Simulation summary

ScSbS₃, freestanding sheet
functional: PBEsol
lattice constant a: 3.778 Å
height between the outermost atoms: 6.134 Å

Ag₂S (silver sulphide) [Cmcm, No. 63], (0 1 0) facet, 13.9 Å thick
functional: HSE06@PBE
electron affinity: 4.3 eV
experimental value: Ag2S (P21/c): electron affinity 3.66 eV

AlGaInSb₃(0 1 0) surface [Cm, No. 8], 6.6 Å thick
functional: PBEsol
mean distance to the nearest neighbour: 2.681 Å
distance between the film's outermost nuclei: 4.892 Å
shortest distance between two atoms: 2.635 Å

Si₂CGe(1 0 0) surface [Pmn2₁, No. 31], 6.6 Å thick
functional: PBEsol
surface energy: 0.9 J/m2

Nb₄TaN₅ [Amm2, No. 38]
functional: PET-OMAD-S (machine-learned potential)
bulk modulus: 300 GPa

rock-salt LiBr [Fm-3m]
functional: WC
calculated smallest direct gap: 4.796 eV
experimental value: band gap 7.6 eV (rock salt, mostly low-temperature values)

CrTaO₄ (chromium tantalate) [I4₁md, No. 109], (1 1 0) facet, 4.6 Å thick
functional: r2SCAN
ionization potential: 6.5 eV

Bi2Te3-type diindium tritelluride(112̄0) surface, 4.3 Å thick
functional: PBE
ionization potential: 5.5 eV

Bi₂Te₂S [R3̄m, No. 166], freestanding sheet, 2 ML
functional: LDA
hole mass (harmonic mean over directions): 0.292 m_e

Zn₅MgO₆ [C2, No. 5]
functional: PBE
volume: 12 Å³/atom

Zr₂Hf₂Si₄SeS₃ [I4mm, No. 107]
functional: PBE
density: 6.576 g/cm³
mean distance to the nearest neighbour: 2.621 Å
lattice constant a: 5.016 Å
lattice constant c: 16.60 Å
mean distance from S to its 5 nearest neighbours: 2.745 Å
mean distance from Se to its 5 nearest neighbours: 2.758 Å

B2 iron monoaluminide, neutral aluminum antisite on the iron site (Al_Fe), calculated in a cell of 32 atoms
functional: PBE
mean outward shift of the defect site's first shell of neighbours: 0.111 Å
largest shift of a host atom: 0.111 Å

Al₂CoPtRu₂(1 1 0) surface [P4mm, No. 99], 4.1 Å thick
functional: PBE
mean distance to the nearest neighbour: 2.442 Å
distance between the film's outermost nuclei: 2.389 Å
shortest distance between two atoms: 2.341 Å

In₄PAs₃ [P4̄m2, No. 115], beryllium substitutional on indium (Be_In) (next to 2 As and 2 P), 1 out of 16
functional: PBEsol
calculated gap between filled and empty levels: 0.000 eV

MoWSe₄ [P3̄m1, No. 164], neutral selenium antisite on the molybdenum site (Se_Mo), 36-atom supercell, elemental reference states
functional: PBE+D3(BJ)
formation energy: 4.9 eV

Ti₃TaN₄ [P3̄m1, No. 164], neutral tantalum antisite on the titanium site (Ta_Ti) (site 2 of 2), calculated in a cell of 32 atoms
functional: PBE
density of states within about 0.4 eV of the Fermi level: 0.639 states/eV per atom

Ti₅W₂HfC₈ [C2/m, No. 12], neutral titanium vacancy (V_Ti) (site 1 of 3), calculated in a cell of 32 atoms
functional: r2SCAN
density of states within about 0.4 eV of the Fermi level: 0.263 states/eV per atom

SnKCsCl₆(1 1 0) surface [F4̄3m, No. 216], 11.1 Å thick
functional: PBE0@PBE
electron affinity: 3.9 eV

ZrOSe(1 0 0) surface [P4/nmm, No. 129], 7.3 Å thick
functional: PET-OMat-S (machine-learned potential)
surface energy: 0.8 J/m2

TiTaSi4 [Amm2], (010) surface, 7.1 Å film
functional: PBEsol
mean distance to the nearest neighbour: 2.468 Å
distance between the film's outermost nuclei: 5.809 Å
shortest distance between two atoms: 2.369 Å

TlNa₄Cl₄Br [R3̄m, No. 166]
functional: PBEsol
lattice constant a: 4.071 Å
lattice constant c: 51.20 Å

PtIrSi₂(0 1 0) surface [P2₁/m, No. 11], 3.5 Å thick
functional: PW91
work function: 4.8 eV

LaGeSi [I4̄m2, No. 119]
functional: SevenNet-l3i5 (machine-learned potential)
lowest optical phonon at the zone centre (negative if imaginary): 56.07 cm⁻¹

Fe2P-type Pt2Ge [P-62m], (10-10) surface, 11.9 Å film
functional: PBE
density of states within about 0.2 eV of the Fermi level: 0.320 states/eV per atom